Simulation summary

When a neutral missing titanium atom (Va_Ti) (16-fold site) in intermetallic Ti4V9 (space group R-3m) (supercell size: 52 atoms, chemical potential limit: Ti-rich) is calculated with DFT-LDA (remark: doubtful: it includes the strain energy of another functional's geometry), the defect formation energy is 4.24 eV.
When a neutral missing magnesium atom (VMg) (5-fold site) in Mg2CuTeO6 (space group P1) (vs. pure elements, 30 atoms/cell) is calculated with MACE-MPA-0 (machine-learned potential), the defect formation energy is 7.22 eV.
We ran rVV10 on the neutral oxygen interstitial (O_i) in PdNb2S2Se4 (space group C2/m) (vs. pure elements, 27 atoms/cell) and found that its defect formation energy is -0.60 eV.
When neutral interstitial phosphorus (P_i) in radium indium phosphide (RaIn2P2) (space group P6_3/mmc) (vs. pure elements, 30 atoms/cell) is calculated with r2SCAN meta-GGA, the defect formation energy is 3.21 eV.
We ran r2SCAN meta-GGA on the neutral oxygen interstitial (O_i) in Ge2Si5C (space group Amm2) (vs. pure elements, 32 atoms/cell) and found that its defect formation energy is -3.26 eV.
We ran PET-OMAD-S (machine-learned potential) on a neutral missing arsenic atom (VAs) in BeSnPAs (space group Cc) (vs. pure elements, 32 atoms/cell) and found that its defect formation energy is 1.84 eV.
We ran WC on neutral interstitial gold (Au_i) in intermetallic Au4In7Bi (space group P-43m) (vs. pure elements, 24 atoms/cell) (remark: doubtful: it includes the strain energy of another functional's geometry) and found that its defect formation energy is 0.73 eV.
When neutral antisite silicon on the indium sublattice (SiIn) in Zr4InSiC2 (space group P-6m2) (vs. pure elements, 32 atoms/cell) is calculated with r2SCAN+D3(BJ)-ATM, the defect formation energy is 0.31 eV.
We ran DFT (PBEsol) on a neutral missing platinum atom (VPt) (site 3 of 5) in intermetallic HfMn3Pt12 (space group P4/mmm) (vs. pure elements, 32 atoms/cell) and found that its defect formation energy is 2.13 eV.
We ran SevenNet-0 (machine-learned potential) on a neutral Al-on-Sn antisite in Sc6AlSn (space group P4/mmm) (32-atom cell, from the pure elements) and found that its defect formation energy is 0.90 eV.
When a neutral Ga vacancy (next to 2 As, 1 P and 1 Sb) in Ga4PAs2Sb (space group Amm2) (32-atom cell, from the pure elements) is calculated with r2SCAN+SOC (remark: doubtful: it includes the strain energy of another functional's geometry), the defect formation energy is 2.74 eV.
We ran DFT (PBEsol) on a neutral missing zirconium atom (VZr) in intermetallic Zr2IrCo3 (space group R-3m) (vs. pure elements, 24 atoms/cell) and found that its defect formation energy is 2.53 eV.
When neutral antisite niobium on the molybdenum sublattice (NbMo) in Nb4MoCN4 (space group P3m1) (vs. pure elements, 40 atoms/cell) is calculated with r2SCAN meta-GGA, the defect formation energy is -0.95 eV.
We ran TM on a neutral missing antimony atom (VSb) in titanium indium antimonide (Ti5In2Sb) (space group I4/mmm) (vs. pure elements, 32 atoms/cell) (remark: doubtful: it includes the strain energy of another functional's geometry) and found that its defect formation energy is 5.49 eV.
We ran BEEF-vdW on a neutral missing indium atom (VIn) (site 2 of 4) in zinc indium telluride (ZnIn5Te8) (space group C2) (vs. pure elements, 28 atoms/cell) (remark: doubtful: it includes the strain energy of another functional's geometry) and found that its defect formation energy is 0.37 eV.
We ran r2SCAN meta-GGA on a neutral missing lithium atom (VLi) (site 3 of 6) in lithium manganese copper oxide (Li14MnCuO9) (space group P3) (vs. pure elements, 25 atoms/cell) (remark: doubtful: it includes the strain energy of another functional's geometry) and found that its defect formation energy is 2.08 eV.
We ran DFT-LDA on a neutral missing silicon atom (VSi) (next to 4 Hf, 4 Si and 1 Ti) in hafnium titanium niobium silicide (HfTiNbSi6) (space group Cm) (vs. pure elements, 36 atoms/cell) (remark: doubtful: it includes the strain energy of another functional's geometry) and found that its defect formation energy is 2.08 eV.
When neutral antisite cobalt on the aluminum sublattice (CoAl) (next to 6 Al and 4 Co) in intermetallic ScCo4Al8 (space group I4/mmm) (vs. pure elements, 26 atoms/cell) is calculated with SevenNet-0 (machine-learned potential), the defect formation energy is 0.42 eV.
We ran DFT (PBEsol) on a neutral missing nitrogen atom (VN) (site 3 of 4) in zirconium tungsten nitride (Zr3WN6) (space group Cmc2_1) (vs. pure elements, 40 atoms/cell) and found that its defect formation energy is 2.49 eV.
When neutral antisite germanium on the zirconium sublattice (GeZr) (site 1 of 2) in Zr2TiGeO8 (space group Cmm2) (vs. pure elements, 24 atoms/cell) is calculated with LAK (remark: doubtful: it includes the strain energy of another functional's geometry), the defect formation energy is 5.89 eV.
We ran HSE06 hybrid DFT on a neutral missing aluminum atom (VAl) in intermetallic YbCuAl2 (space group C2/m) (vs. pure elements, 36 atoms/cell) (remark: doubtful: it includes the strain energy of another functional's geometry) and found that its defect formation energy is 1.45 eV.
When a neutral missing chromium atom (VCr) in titanium chromium nitride (Ti3CrN4) (space group R-3m) (vs. pure elements, 32 atoms/cell) is calculated with DFT (PBEsol), the defect formation energy is 1.20 eV.
We ran DFT (PBEsol) on the neutral oxygen interstitial (O_i) in zirconium titanium niobium nitride (ZrTi4NbN6) (space group P3m1) (vs. pure elements, 48 atoms/cell) and found that its defect formation energy is 1.40 eV.
We ran r2SCAN+D3(BJ) on a neutral Zn-on-Hf antisite in MgZnHfO4 (space group Imma) (28-atom cell, from the pure elements) and found that its defect formation energy is 9.90 eV.